With rev-vdW-DF2, we obtain for the reaction HCHO* → CH2* + O* on Ir(111) precovered with 1.9 (EtCp) per nm² (1.61 nm² cell) (remark: this method missed its lab check on clean surfaces' barriers; an adsorbed state may be short-lived) a reverse activation barrier from the separately adsorbed products of 1.14 eV.
With r2SCAN+rVV10//rev-vdW-DF2, we obtain for N₂H₄* → 2 NH₂* on acac-precovered Mo(110) (2.3 acac/nm²) (1.75 nm² cell, acac: acetylacetonate) (remark: the same calculation in rev-vdW-DF2 missed its lab check on clean surfaces' barriers; the layer rearranges into a lower form than its reference; the layer has a lower arrangement that the search missed) a reverse activation barrier from the separately adsorbed products of 3.03 eV.
Calculations on H loss from adsorbed Si₃H₈ to give SiH₃SiHSiH₃* and H* on the Co/Si termination of CoSi(100) after preadsorption of 4.3 PF₃/nm² (supercell area of 1.17 nm²) with rev-vdW-DF2 (remark: this method missed its lab check on clean surfaces' barriers; an adsorbate has partly split; further bonds break past the saddle) yield a reverse activation barrier from the separately adsorbed products of 1.15 eV.
Calculations on the dissociation of SiCl₂* into SiCl* and Cl* on the Si-terminated Mo₃Si(110) surface precovered with 14.8 Si atoms/nm² (supercell area of 1.35 nm²) with optB88-vdW//rev-vdW-DF2 (remark: the same calculation in rev-vdW-DF2 missed its lab check on clean surfaces' barriers; the surface itself rearranges; the layer rearranges into a higher form than its reference, and a lower one may exist; the layer has a lower arrangement that the search missed) yield a reverse activation barrier from the separately adsorbed products of 0.72 eV.
With rev-vdW-DF2, we obtain for the reaction SiH₂Cl₂* → SiHCl₂* + H* on Ru/Si-terminated CsCl-type RuSi(110) precovered with 14.4 Si per nm² (supercell area of 0.97 nm²) (remark: this method missed its lab check on clean surfaces' barriers; the surface itself rearranges) a reverse activation barrier from the separately adsorbed products of 1.18 eV.
Calculations on SiH₂I₂* → SiH₂I* + I* on the Si-terminated TaSi₂(101̄2) surface with 7.9 CH₃/nm² preadsorbed (supercell area of 1.53 nm²) with RPBE//rev-vdW-DF2 (remark: the surface itself rearranges; an adsorbed state may be short-lived; the layer rearranges into a higher form than its reference, and a lower one may exist; the layer has a lower arrangement that the search missed; a lower path, on which other bonds change too, may exist; the barrier may be too low, as DFT didn't follow the whole path) yield a reverse activation barrier from the separately adsorbed products of 1.90 eV.
Calculations on the reaction HI* → H* + I* on Si-terminated NiSi2(111) precovered with 6.9 I per nm² (1.15 nm² cell) with RPBE//rev-vdW-DF2 yield a reverse activation barrier from the separately adsorbed products of 1.23 eV.
With rev-vdW-DF2, we obtain for SiH₂I₂(ads) → SiHI₂(ads) + H(ads) on MoSi₂(112) (tetragonal, Si termination, I precoverage 5.6 nm⁻²) (supercell area of 1.24 nm²) (remark: this method missed its lab check on clean surfaces' barriers; the surface itself rearranges; the layer rearranges into a higher form than its reference, and a lower one may exist; the barrier may be far too high, as the path may not begin at the reactant's lowest pose; the search may have missed a lower arrangement of the layer) a reverse activation barrier from the separately adsorbed products of 1.28 eV.
With rev-vdW-DF2, we obtain for the reaction H₂* → 2 H* on Al-terminated Al₃Ta(110) precovered with 10.0 C per nm² (supercell area of 1.4 nm²) (remark: this method missed its lab check on clean surfaces' barriers; the surface itself rearranges; the layer rearranges into a lower form than its reference; counts from the reactant's rearranged layer; may include a further rebuilding of the surface; the products may have a lower form, or attract; a lower path may have been missed) a reverse activation barrier from the separately adsorbed products of 1.15 eV.
With rev-vdW-DF2, we obtain for Si₂H₆* → SiH₃SiH₂* + H* on the Si-terminated CoSi₂(111) surface with 5.4 SiCl/nm² preadsorbed (supercell area of 1.12 nm²) (remark: this method missed its lab check on clean surfaces' barriers; an adsorbed state may be short-lived) a reverse activation barrier from the separately adsorbed products of 1.32 eV.
With RPBE//rev-vdW-DF2, we obtain for the reaction HCOOH* → HCO* + OH* on Ru(0001) precovered with 1.3 hfac per nm² (1.59 nm² cell, hfac: hexafluoroacetylacetonate) a reverse activation barrier from the separately adsorbed products of 0.75 eV.
With RPBE//rev-vdW-DF2, we obtain for the reaction Si3H8* → SiH3SiH2* + SiH3* on Ni-terminated δ-Ni2Si(100) (axes b < a < c) precovered with 2.9 PF3 per nm² (1.05 nm² cell) (remark: the layer rearranges into a higher form than its reference, and a lower one may exist; the barrier may be too low, as DFT didn't follow the whole path) a reverse activation barrier from the separately adsorbed products of 1.51 eV and a transition-state energy relative to the gas-phase reactant of -0.88 eV.
With rev-vdW-DF2, we obtain for the reaction Rh(Cp)* → Rh(cyclo[CCHCHCHCH])* + H* on Si-terminated MnP-type RhSi(011) (axes b < a < c) precovered with 15.2 Si per nm² (supercell area of 1.58 nm²) (remark: this method missed its lab check on clean surfaces' barriers; the surface itself rearranges; an adsorbed state may be short-lived) a reverse activation barrier from the separately adsorbed products of 2.02 eV.
With r2SCAN+rVV10//rev-vdW-DF2, we obtain for the reaction CN* → C* + N* on Al/Co-terminated CoAl(110) precovered with 4.4 N per nm² (supercell area of 0.91 nm²) (remark: the same calculation in rev-vdW-DF2 missed its lab check on clean surfaces' barriers; the program warned about an electronic state; the layer rearranges into a higher form than its reference, and a lower one may exist; the surface itself rearranges; the energy of spin polarization is rev-vdW-DF2's; the slab's lower magnetic state isn't used) a reverse activation barrier from the separately adsorbed products of 1.44 eV.
With rev-vdW-DF2, we obtain for the reaction H2* → 2 H* on Si-terminated tetragonal WSi2(112) precovered with 12.1 O per nm² (1.24 nm² cell) (remark: this method missed its lab check on clean surfaces' barriers; the surface itself rearranges; the layer rearranges into a higher form than its reference, and a lower one may exist; the barrier may be too high, as the path starts above the reactants' lowest state; may include a further rebuilding of the surface; the products may have a lower form, or attract) a reverse activation barrier from the separately adsorbed products of 0.95 eV.
With r2SCAN+rVV10//rev-vdW-DF2, we obtain for the reaction AlH(CH₃)₂* → AlH(CH₃)* + CH₃* on the Al/Ni termination of NiAl(110) precovered by Cp at 3.7 per nm² (supercell area of 1.64 nm²) (remark: the same calculation in rev-vdW-DF2 missed its lab check on clean surfaces' barriers; the barrier may be far too high, as the path may not begin at the reactant's lowest pose) a reverse activation barrier from the separately adsorbed products of 0.07 eV.
Calculations on the reaction SiH2I2* → SiH2I* + I* on Si-terminated IrSi(011) (axes b < a < c) precovered with 5.1 F per nm² (1.57 nm² cell) with RPBE//rev-vdW-DF2 (remark: a bond is so stretched that an adsorbate may be little more than its pieces; an adsorbed state may be short-lived) yield a reverse activation barrier from the separately adsorbed products of 2.37 eV.
With RPBE//rev-vdW-DF2, we obtain for the reaction H₂* → 2 H* on Al/Ir-terminated IrAl(110) precovered with 8.8 Cl per nm² (supercell area of 1.02 nm²) (remark: the surface itself rearranges; the barrier may be too low, as DFT didn't follow the whole path) a reverse activation barrier from the separately adsorbed products of 2.13 eV.
Calculations on the loss of one H atom from adsorbed HCHO to the Rh(111) surface, leaving HCO* and H*, at a CO precoverage of 9.9 per nm² (supercell area of 1.01 nm²) with RPBE//rev-vdW-DF2 (remark: the barrier may be too high, as the path starts above the reactants' lowest state) yield a reverse activation barrier from the separately adsorbed products of 0.83 eV and a transition-state destabilisation relative to the clean surface, both energies referenced to the gas (positive = less stable) of 1.21 eV.
Calculations on the reaction SiH₃CH₃* → CH₃* + SiH₃* on Ni/Si-terminated NiSi(111) precovered with 6.9 Cl per nm² (supercell area of 1.16 nm²) with optB88-vdW//rev-vdW-DF2 (remark: the same calculation in rev-vdW-DF2 missed its lab check on clean surfaces' barriers; the layer rearranges into a higher form than its reference, and a lower one may exist; the barrier may be too high, as the path starts above the reactants' lowest state; the saddle has no imaginary mode on a rigid slab) yield a reverse activation barrier from the separately adsorbed products of 2.09 eV.
Calculations on the elementary step SiH₂I₂* → SiH₂I* + I* on the F-precovered (5.1 per nm²) Si-terminated PtSi(011) surface, axes b < a < c (supercell area of 1.58 nm²) with rev-vdW-DF2 (remark: this method missed its lab check on clean surfaces' barriers; the barrier may be too high, as the path starts above the reactants' lowest state; the surface itself rearranges; the layer rearranges into a higher form than its reference, and a lower one may exist) yield a reverse activation barrier from the separately adsorbed products of 1.11 eV and a transition-state energy relative to the gas-phase reactant of 0.61 eV.
With r2SCAN+rVV10//rev-vdW-DF2, we obtain for H loss from adsorbed CH₃CHCH₂ to give CH₂CHCH₂* and H* on the Al/Rh termination of RhAl(110) after preadsorption of 5.9 Al(CH₃)/nm² (supercell area of 1.01 nm²) (remark: the same calculation in rev-vdW-DF2 missed its lab check on clean surfaces' barriers; the surface itself rearranges; an adsorbed state may be short-lived; the layer rearranges into a higher form than its reference, and a lower one may exist) a reverse activation barrier from the separately adsorbed products of 1.31 eV.
With r2SCAN+rVV10//rev-vdW-DF2, we obtain for SiHCl₃* → SiHCl₂* + Cl* on the Si-terminated NbSi₂(101̄2) surface with 3.9 N(CH₃)₂/nm² preadsorbed (supercell area of 1.53 nm²) (remark: the same calculation in rev-vdW-DF2 missed its lab check on clean surfaces' barriers; the surface itself rearranges; the layer rearranges into a higher form than its reference, and a lower one may exist; the barrier may be too low, as DFT didn't follow the whole path) a reverse activation barrier from the separately adsorbed products of 1.75 eV.
With RPBE//rev-vdW-DF2, we obtain for the surface reaction SiH₂I₂* → SiH₂I* + I* on the silicon-terminated (111) face of C54-phase TiSi₂ at an initial N(CH₃)₂ coverage of 3.7 per nm² (supercell area of 1.36 nm²) (remark: the layer rearranges into a higher form than its reference, and a lower one may exist) a reverse activation barrier from the separately adsorbed products of 0.89 eV.